Hf<sub>3</sub>ZrO<sub>8</sub> in Amm2, +3% biaxial strain in the (001) plane, other dimensions held
functional: TM
E<sub>strained</sub> − E<sub>unstrained</sub>: 35.38 meV atom⁻¹
mean in-plane stress σ<sub>∥</sub> (positive = tensile): 16.50 GPa

Ga<sub>2</sub>AlAs<sub>3</sub> in I-4m2, -2.4% biaxial strain in the (001) plane
functional: r2SCAN
lattice strain perpendicular to the (001) planes: 2.130 %